DFT results

crystal & system & functional & ²⁷Al CQ [MHz] & site spin magnetisation (Voronoi-cell integration) [electrons] \\
\hline
AlN & N(i)-Si(Al) pair, charge +1, spin 1/2, about Cs symmetry, nucleus: Al with 4 N at 1.87 to 1.88 Å, 3.7 Å from the atom with the most spin, mean of 2 alike & DD-PBE0 on HSE06 geometries & 2.55 & 0.001 \\
corundum (Al2O3) & H(i)-Zr(Al) pair, charge -2, spin 1, about C3 symmetry, nucleus: Al with 6 O at 1.81 to 1.99 Å, 3.64 Å from the atom with the most spin, mean of 3 alike & DD-PBE0 on HSE06 geometries & -4.95 & 0.003 \\